GGA-PBEsol run on orthorhombic Co2PtCu (Pmmm, No. 47) finished: calculated electronic band gap = 0.00 eV
optB86b-vdW run on CdI2-type VTe2 finished: near-Fermi-level density of states (DOS, window half-width ≈ 0.2 eV) = 0.718 states/eV per atom, average electron speed at the Fermi level = 3.159 10⁵ m/s, DOS spin polarization near EF = -1.77 %, largest atomic spin magnetic moment = 0.626 μB
r²SCAN+D3(BJ) run on wurtzite AlP (P63mc), (10-10) surface, 13.4 Å film finished: electron affinity (EA) = 3.82 eV
PBE+D3(BJ) run on trigonal TiMo2PtS8 (P3m1, No. 156), S_Mo^{0} center (site 1 of 2), simulation box of 36 atoms finished: average nearest-neighbor outward relaxation at the defect site = 0.087 angstrom, maximum atomic displacement in the host lattice = 0.286 angstrom